compound  symmetry  system  method  remark  ΔH_f [eV per atom]
orthorhombic ordered K1.75Na0.25O  Imm2, no. 44  -  r²SCAN  -  -1.14
hexagonal B6MgV2  P6/mmm, no. 191  -  AM05  doubtful: it includes the strain energy of another functional's geometry  -0.55
orthorhombic AlKTe2  Cccm, no. 66  -  HSE06  -  -0.89
trigonal Co7CuNbTa3  P3m1, no. 156  -  PET-OMat-S (machine-learned potential)  -  -0.16
monoclinic Se5Sn3TeZn3  C2/m, no. 12  -  PBEsol  -  -0.33
monoclinic Ag2Sc3Si4  C2/m, no. 12  -  r²SCAN  -  -0.51
orthorhombic Al4CoIrNi2  Fmmm, no. 69  -  PBEsol  -  -0.71
tetragonal CuGa2Te4  I-42m, no. 121  initialized in the I-42m phase  rMS-RPBEl  -  -0.22